- tungsten monocarbide in P$\bar{6}$m2, unsupported nanowire of diameter 1.33 nm with its axis along [0001], made, 38 atoms per unit cell, composition W$_{19}$C$_{19}$: PBEsol on rescaled r2SCAN geometries (remark: this method missed its lab check on elements' work functions; partly reconstructed from the ideal cut) work function 5.01 eV
- H-terminated Si(110) (one H per surface Si atom), etch step H(g) → H (on the site's own Si), with the surface's Si-Si (the named bond) parted (the first reaction of H• near the Si-Si back bond of (*Si)(*SiH)SiH2; once the site has reacted with 1 H2), lateral cell size: 1.25 nm²: r2SCAN+rVV10 length of the new Si-H bond in the product 1.48 Å
- h-BN in P63/mmc, interstitial Ni: r2SCAN+rVV10 with HSE06 band edges (remark: a lower state may be missing; such peaks were too low in GaN) emission peak if radiative (electron capture at charge +1) 2.07 eV
- interstitial oxygen near the SiO$_2$/Si(110) heterointerface, 7.9 Å into the Si from interface 1, bonded to 2 Si at charge 0, Fermi level at the VBM of Si, against O2 molecules: HSE06 (remark: one site in one model; not checked against measurements) formation energy (charge 0) -2.59 eV
- monoclinic hafnium dioxide, Cr$_\text{Hf}$ center, charge 0, spin 1, about C1 symmetry, nucleus: Hf with 7 O at 2.03 to 2.24 Å, 3.09 Å from the atom with the most spin: HSE06 (remark: hardly checked against measurements for such a metal; the isotropic part lacks core polarization) isotropic ¹⁷⁷Hf hyperfine coupling a 14.3 MHz, axial ¹⁷⁷Hf hyperfine coupling b (A∥ = a + 2b) 0.69 MHz
- gaseous Hf(OMe)4(PH3), name: tetramethoxo(phosphine)hafnium: ωB97X-D3(BJ) largest O-Hf-P angle 170 degrees
- the reaction Ru(dmpd)2* → Ru(CH3C(CH)CHC(CH2)CH3)(dmpd)* + H* on Ru(0001) precovered with 3.8 NH per nm², 1.59 nm² cell, dmpd: 2,4-dimethylpentadienyl: harmonic transition-state theory on r2SCAN+rVV10//rev-vdW-DF2 (remark: the same calculation in rev-vdW-DF2 missed its lab check on clean surfaces' barriers; the barrier may be too low, as DFT didn't follow the whole path; any barrier to entering the layer is left out; may be too fast, as any rise to the separated fragments isn't counted) log10 of the reaction probability per collision from the gas (300 °C, if the layer doesn't block it) 0.0
- organosilicate glass (SiCOH) with CH3/Si = 1 (Si$_{22}$C$_{22}$O$_{33}$H$_{66}$ model), one Ar atom, guest in the most stable position of one cell, its centre 2.22 Å from the nearest atom of the empty glass, nearest guest–host pair Ar–H at 2.74 Å: r2SCAN on r2SCAN+rVV10 geometries (remark: not checked against measurements; the glass is a bond-switching model) solution energy (from the free gas, negative if bound) 0.03 eV
- reaction IrCl(CO)3* + Si* → Ir(CO)3* + SiCl* on Si-terminated IrSi(011) (axes b < a < c): r2SCAN+rVV10//rev-vdW-DF2 (remark: the same calculation in rev-vdW-DF2 missed its lab check) activation barrier from the separately adsorbed reactants 0.90 eV
- gaseous ZnH2, name: zinc dihydride: ωB97X-D3(BJ) zero-point energy 0.320 eV
- H-terminated Si$_{0.5}$Ge$_{0.5}$(100)-(2×1) with one H per dimer atom, etch step (*Ge)(*GeH)(*Si)Si(OH) + H2O(g) + H2O(g) → (*Ge)(*GeH)Si(OH)2 + *SiH + H2O(g) (H2O breaking the Si-Si back bond, with a second H2O as the proton's relay), initial d(Si–O) = 1.66 Å, d(Si–Si) = 2.36 Å, d(Si–Ge) = 2.41 and 2.47 Å at the reacting Si, 2.36 Å bond cleaved, 1.22 nm² supercell: rev-vdW-DF2//r2SCAN+rVV10 (remark: not checked against measurements; one random arrangement of the alloy) co-adsorption energy of both molecules before reaction (negative if bound) -0.90 eV, reaction energy (from the separated reactants to the separated products) -0.42 eV, reaction energy (from the separated reactants to the separated products, at the best site found) -0.48 eV, reaction energy (from the separated reactants to the adsorbed products, before desorption) -0.79 eV, desorption energy of the gaseous product 0.37 eV
- RuCp2 adsorbed on bare monoclinic ZrO2(-111), adsorbed as the whole molecule, 0.75 per square nanometre: r2SCAN+rVV10 shortest bond from adsorbate C to surface Zr 3.06 Å, largest change in Ru-C bond length on adsorption -0.012 Å, largest change in C-C bond length on adsorption 0.010 Å
- gas-phase dissociation Bi(vinyl)2⁻ → Bi(vinyl)⁻ + C2H3: ωB97M-V//ωB97X-D3(BJ) (remark: not checked against measurements) dissociation energy at 0 K 2.27 eV
- interface-adjacent As vacancy in the Al$_2$O$_3$/In$_{0.5}$Ga$_{0.5}$As(001) heterostructure with a cation-terminated In$_{0.5}$Ga$_{0.5}$As surface, 7.9 Å into the In0.5Ga0.5As from interface 2, the lower cation-terminated (001) face of In0.5Ga0.5As against Al2O3, at a site bonded to 2 Ga + 2 In, Fermi level at the VBM of In0.5Ga0.5As, against grey As: HSE06 (remark: one site in one model; the defect moves or rebonds away from this site; not converged with the cell's size; not checked against measurements) formation energy (charge -3) 5.71 eV
- clean (100)-oriented TiN surface, reaction SiH2I2 → SiH2I* + I* at a full inhibitor layer of aniline (bound by aniline → C6H6N* + ½ H2; 4.5 per nm²), less one molecule per cell,, surface cell area 1.78 nm², p = 10 Pa: transition-state theory on r2SCAN+rVV10 (remark: not checked against measurements; an unconfirmed saddle; with estimated vibrations) Arrhenius activation energy of the reaction from the adsorbed state (400 °C) 0.45 eV, log10 of the prefactor of the reaction from the adsorbed state in s⁻¹ (400 °C) 13.3, log10 of the rate constant of the reaction from the adsorbed state in s⁻¹ (400 °C) 9.9, log10 of the reverse rate constant in s⁻¹ (400 °C) 10.2, log10 of the forward rate per site in s⁻¹, ignoring the reverse reaction (400 °C) 2.2
- an isolated pair of neutral O and Bi atoms, lowest electronic state found, relative to the separate atoms: scalar-relativistic MP2 (remark: not checked against measurements) interaction energy (0.3 Å apart) 4210.0 eV, interaction energy (0.35 Å apart) 2848.1 eV, interaction energy (0.4 Å apart) 2004.1 eV, interaction energy (0.45 Å apart) 1449.8 eV, interaction energy (0.5 Å apart) 1066.8 eV, interaction energy (0.6 Å apart) 598.8 eV
- gas-phase dissociative electron attachment e⁻ + WO2(OMe)2 → WO(OMe)2⁻ + O: PBE0-D3(BJ)//ωB97X-D3(BJ) (remark: not checked against measurements) thermochemical threshold energy at 0 K 6.42 eV
- copper dialuminide in I4/mcm, W diffusion via vacancies, Al-site species + V_Al pair, chemical-potential range cut off by elemental precipitation or spontaneous vacancies, stability against other compounds not imposed: optB86b-vdW on r2SCAN geometries (remark: the same calculation in r2SCAN missed its lab check; diffusion in real samples may be far faster) activation energy of diffusion with equilibrium vacancies (Cu-rich) 2.03 eV, activation energy of diffusion with equilibrium vacancies (Al-rich) 2.27 eV
- reaction [Ru(NH$_3$)(H$_2$O)$_5$]³⁺ + NH$_3$ ⇌ [Ru(NH$_3$)$_2$(H$_2$O)$_4$]³⁺ + H$_2$O in aqueous solution: ωB97M-V/SMD//B3LYP-D4 with no outer waters (remark: this method missed its lab check; the method's mean absolute error on like measurements is 8.1 log units) log10 of the binding constant at 25 °C 11.5, standard Gibbs energy of reaction at 25 °C -65.6 kJ/mol
- SiI2OC(CH3)(CHC(CH3)(O)) adsorbed on Si-terminated MnP-type RhSi(011) (axes b < a < c): RPBE//rev-vdW-DF2 (remark: the same calculation in rev-vdW-DF2 missed its lab check) formation energy (against CH4(g), H2O(g), SiH4(g), HI(g) and H2(g)) 3.77 eV
- amorphous In-Ga-Zn oxide (In:Ga:Zn = 4:1:1), O vacancy holding one H (charge -1; with two electrons trapped on metals): r2SCAN (remark: not checked against measurements; a learned potential made the glass; without the cell's charged background, about 0.2 eV higher per unit of positive charge; with the core hole its sign may differ; most sites may ionize in a larger cell; some sites aren't minima in HSE06; some sites include a lasting rearrangement of the glass; most sites are probably less stable than at charge +1) initial-state O 1s binding-energy shift (averaged over the O within 4 Å of the defect, relative to the same atoms without it, mean over 10 sites) -0.04 eV, initial-state O 1s binding-energy shift (averaged over the O within 4 Å of the defect, relative to the same atoms without it, lowest of 10 sites) -0.18 eV, initial-state O 1s binding-energy shift (averaged over the O within 4 Å of the defect, relative to the same atoms without it, highest of 10 sites) 0.07 eV
- polar orthorhombic (Pca21) ZrO2 with Y on 12.5% of the cation sites and compensating vacancies on 3.12% of the O sites, with the dopants filling adjacent cation planes in turn, normal to the polar phase's a axis, stress-free, Zr28Y4O62 cell, uniform polarization reversal through the tetragonal structure: r2SCAN+rVV10 (remark: the polar phase is strongly distorted; includes an atom's hop to another site) spontaneous polarization (half the charge switched along c) 31.1 μC/cm², mean travel of the anions relative to the cations 0.346 Å, effective charge of an anion over its travel -1.99 e
- quartz (silicon(IV) oxide) in P3$_2$21, nearest-neighbor As$_\text{Si}$–F$_\text{O}$ pair, charge 0, atom: O with 1 Si at 1.63 Å and 1 As at 1.79 Å, 1.7 Å from the defect: r2SCAN Bader charge of O (ground state) -1.38 e, change in the Bader charge of O (from the perfect crystal) 0.24 e
- hexagonal gallium mononitride, As$_\text{Ga}$ center, charge +1, spin 1/2, about C3v symmetry, nucleus: Ga with 4 N at 1.95 Å, 3.03 Å from the atom with the most spin: HSE06 (remark: this charge is never the stable one) quadrupole coupling eQVzz/h of ⁶⁹Ga 2.39 MHz, field-gradient asymmetry η 0.00, net spin on the atom (in its Voronoi cell) 0.003 electrons, net s spin on the atom (in its PAW sphere) -0.001 electrons, net p spin on the atom (in its PAW sphere) -0.001 electrons, net d spin on the atom (in its PAW sphere) 0.001 electrons
- acid dissociation equilibrium HNCS ⇌ H⁺ + NCS⁻ in aqueous solution, ligand, in any protonation state: thiocyanate: LC-ωPBE-D3(BJ)/SMD//B3LYP-D4 with no outer waters and a literature proton hydration energy (remark: the same calculation in ωB97M-V/SMD missed its lab check; the method's mean absolute error on like measurements is 3.8 log units) pKa at 25 °C 1.9
- ScNiGe in Pnma, r²SCAN geometry, b < a < c setting: r2SCAN + SOC + Boltzmann transport with a constant mean free path (remark: the same calculation in r2SCAN missed its lab check; so anisotropic that a polycrystal's value can lie far from the mean) ordinary weak-field Hall coefficient at 295 K (negative if electron-like) (field along a) 3.69 ×10⁻¹⁰ m³/C, ordinary weak-field Hall coefficient at 295 K (negative if electron-like) (field along b) 2.94 ×10⁻¹⁰ m³/C, ordinary weak-field Hall coefficient at 295 K (negative if electron-like) (field along c) 2.03 ×10⁻¹⁰ m³/C, ordinary weak-field Hall coefficient at 295 K (negative if electron-like) (averaged over directions) 2.88 ×10⁻¹⁰ m³/C
- Cl-precovered Rh(111) (7.0 Cl per nm²) with adsorbed SiH$_4$, periodic surface cell of 1.01 square nanometres: RPBE//rev-vdW-DF2 (remark: the same calculation in rev-vdW-DF2 missed its lab check on clean surfaces; an adsorbed state may be short-lived; it may split as it lands) adsorption energy (negative if bound) -0.20 eV
- gas-phase dissociative electron attachment e⁻ + TiCl3(NHMe) → TiCl3 + NHMe⁻: ωB97M-V//ωB97X-D3(BJ) (remark: not checked against measurements; unsure, as CCSD(T) disagrees) thermochemical threshold energy at 0 K 2.67 eV
- amorphous In-Ga-Zn-O (In:Ga:Zn = 2:1:2), O atom (bonded to 2 In and 1 Zn; 3.09 Å from the defect) at an O vacancy (charge 0; the missing O was bonded to 1 In and 3 Zn; nearest metals Zn at 1.5 Å, Zn at 1.6 Å, In at 2.0 Å, Zn at 3.1 Å and Ga at 3.6 Å): LAK on r2SCAN geometries (remark: such values missed their lab check; a learned potential made the glass) quadrupole coupling C_Q of ¹⁷O 4.79 MHz
- 4H-carborundum, vanadium dopant on a Si site, lattice site of multiplicity 2 and Wyckoff letter a, bonded to 4 C, bond lengths averaging 1.88 Å: HSE06 distance from the V atom to its nearest neighbour, C (charge +1) 1.91 Å, displacement of the V atom from the lattice site (charge +1) 0.03 Å, distance from the V atom to its nearest neighbour, C (charge 0) 1.95 Å, displacement of the V atom from the lattice site (charge 0) 0.05 Å
- one titanium atom on an unsupported GaSe monolayer with one selenium vacancy on the upper side: r2SCAN+rVV10 (remark: not checked against measurements; may not be converged; leaving the opening costs more; a lower state that displaces an atom of the sheet isn't counted) barrier to pass through the sheet from its deepest site 2.08 eV
- an adatom of O on free-standing monolayer MoS2 (2H) under 2% biaxial tension: r2SCAN+rVV10 most stable charge with Fermi level in mid gap 0.00 e